DFT results

cubic aluminum fluoride | GGA-PBEsol | lowest optical phonon frequency at Γ (imaginary shown as negative): 216.6 1/cm | direction-averaged optical dielectric constant: 1.915 | n<sub>∞</sub> (orientational average): 1.384 | n<sub>e</sub> − n<sub>o</sub>: 0.000; vs measured: AlF3 (R-3c): refractive index 1.376
orthorhombic Zn<sub>3</sub>STe<sub>2</sub> (C222) | Stillinger-Weber (force field) (remark: doubtful: it relaxed to a cell whose proportions differ from the given one's by over 8%) | lowest optical phonon frequency at Γ (imaginary shown as negative): 46.67 1/cm
rhombohedral chromium mercury oxide (CrHgO<sub>2</sub>) (R-3m) | PET-OMat-S (machine-learned potential) | lowest optical phonon frequency at Γ (imaginary shown as negative): 31.29 1/cm
Xe (P63/mmc), at 4.5 GPa | r2SCAN+D3(BJ) | lowest optical phonon frequency at Γ (imaginary shown as negative): 44.57 1/cm
ScNi2 (Fd-3m), at 2.5 GPa | PET-MAD-S 1.6 (machine-learned potential) | lowest optical phonon frequency at Γ (imaginary shown as negative): 124.7 1/cm
monoclinic rubidium sodium gold antimonide (Rb<sub>3</sub>NaAu<sub>2</sub>Sb<sub>2</sub>) (Pm) | SevenNet-0 (machine-learned potential) (remark: doubtful: it relaxed to a cell whose proportions differ from the given one's by over 8%) | lowest optical phonon frequency at Γ (imaginary shown as negative): 26.64 1/cm
monoclinic C<sub>7</sub>H<sub>10</sub>O<sub>5</sub> (P2<sub>1</sub>), at 1 GPa | r2SCAN+D3(BJ) | lowest optical phonon frequency at Γ (imaginary shown as negative): 56.86 1/cm
orthorhombic C<sub>5</sub>H<sub>5</sub>NO<sub>3</sub> (Pnma) | r2SCAN+D3(BJ) | lowest optical phonon frequency at Γ (imaginary shown as negative): -48.76 1/cm